Computed values

rev-vdW-DF2 run on AlO* on Mo(110) finished: adsorbate net charge from Bader charge analysis = -0.52 e, adsorption-induced work function shift Δφ for a surface area of 1.12 nm² per adsorbate = -0.20 eV, highest unscaled harmonic adsorbate frequency ω_max = 458 cm-1
r2SCAN+rVV10 run on AlCl3 adsorbed on bare Ge(100), with buckled dimers (p(2×2)), coverage 0.78 per nm², intact finished: Q_Bader(adsorbate), net = -0.03 e, shift in the local vacuum level above the surface upon adsorption = 0.69 eV
rev-vdW-DF2 run on CHCHCHCCHCO* on Ir(111) finished: adsorbate net charge from Bader charge analysis = -0.86 e, adsorption-induced work function shift Δφ for a surface area of 1.03 nm² per adsorbate = -0.75 eV, highest unscaled harmonic adsorbate frequency ω_max = 3022 cm-1
r2SCAN+rVV10 run on AlMe2Cl adsorbed on amorphous HfO2 with 6.7 F per nm², non-dissociative adsorption, θ = 0.84 nm⁻² (remark: one small patch, and a learned potential made the glass; the surface is metastable, as it has a lower form) finished: Q_Bader(adsorbate), net = 0.10 e, shift in the local vacuum level above the surface upon adsorption = 0.22 eV
rev-vdW-DF2 run on CCHCHCCHC* on Si-terminated TiSi2(021) (C49 phase, cell with a < c < b) finished: adsorbate net charge from Bader charge analysis = -3.70 e, adsorption-induced work function shift Δφ for a surface area of 1.36 nm² per adsorbate = -0.35 eV, highest unscaled harmonic adsorbate frequency ω_max = 3060 cm-1
r2SCAN+rVV10 run on Cl adatom on clean α-MoO3(010), 0.77 adsorbates per nm² finished: Q_Bader(adsorbate), net = -0.02 e, shift in the local vacuum level above the surface upon adsorption = 0.05 eV, absolute Hirshfeld spin moment of the adsorbate = 0.90 μ_B
r2SCAN+rVV10 run on HfCl4 adsorbed on GaN(0001), with three F for every four top Ga atoms, coverage 0.95 per nm², intact (remark: the slab has an unscreened polarization field; a bond of the surface opens) finished: Q_Bader(adsorbate), net = 0.28 e, shift in the local vacuum level above the surface upon adsorption = 0.05 eV
r2SCAN+rVV10 run on NH3 adsorbed on α-Al2O3(1-102) fluorinated to 8.2 terminal (μ1) F and 8.2 bridging F per nm², non-dissociative adsorption, θ = 0.82 nm⁻² (remark: the surface is metastable, as it has a lower form; a bond of the surface opens) finished: Q_Bader(adsorbate), net = 0.08 e, shift in the local vacuum level above the surface upon adsorption = -1.59 eV
r2SCAN+rVV10 run on SiMe3(NHSiMe3) adsorbed on α-cristobalite SiO2(101) with 4.9 single silanols per nm², non-dissociative adsorption, θ = 0.61 nm⁻² finished: Q_Bader(adsorbate), net = 0.08 e, shift in the local vacuum level above the surface upon adsorption = -0.47 eV
r2SCAN+rVV10 run on H2Se adsorbed on bare Co(0001), coverage 1.19 per nm², intact (remark: a lower site may have been missed; at best metastable, as a reacted form is lower in r2SCAN+rVV10) finished: Q_Bader(adsorbate), net = -0.02 e, adsorption-induced work function change = -0.94 eV, absolute Hirshfeld spin moment of the adsorbate = 0.02 μ_B
r2SCAN+rVV10 run on iPrOH adsorbed on bare anatase TiO2(101), non-dissociative adsorption, θ = 0.86 nm⁻² finished: Q_Bader(adsorbate), net = 0.07 e, shift in the local vacuum level above the surface upon adsorption = -0.70 eV
r2SCAN+rVV10 run on In(acac)3 adsorbed on bare β-Ga2O3(010), non-dissociative adsorption, θ = 0.49 nm⁻² (remark: partly dissociated, with a bond stretched by over 18%; the surface is metastable, as it has a lower form) finished: Q_Bader(adsorbate), net = 0.08 e, shift in the local vacuum level above the surface upon adsorption = -1.42 eV
r2SCAN+rVV10 run on ZrCp(NMe2)3 adsorbed on TiN(111), with a full layer of O in the places of the next N, non-dissociative adsorption, θ = 0.68 nm⁻² (remark: an idealized termination; a bond of the surface opens) finished: Q_Bader(adsorbate), net = 0.31 e, adsorption-induced work function change = -2.20 eV
rev-vdW-DF2 run on SiClN(C(CH3)(NCH(CH3)2))(CH(CH3)2) adsorbed on the mixed Co/Si termination of CoSi(100) finished: adsorbate net charge from Bader charge analysis = -0.16 e, adsorption-induced work function shift Δφ for a surface area of 1.56 nm² per adsorbate = -1.09 eV, highest unscaled harmonic adsorbate frequency ω_max = 3091 cm-1
r2SCAN+rVV10 run on HNMe2 adsorbed on bare Si(100), with buckled dimers (p(2×2)), non-dissociative adsorption, θ = 0.85 nm⁻² finished: Q_Bader(adsorbate), net = -0.03 e, shift in the local vacuum level above the surface upon adsorption = -1.03 eV
rev-vdW-DF2 run on SiH3/CoSi2(111) (Si termination, CO precoverage 3.6 nm⁻²), in-plane cell area 1.12 nm² finished: adsorbate net charge from Bader charge analysis = 0.08 e, work function change upon adsorption, ΔΦ = -0.02 eV, highest unscaled harmonic adsorbate frequency ω_max = 2096 cm-1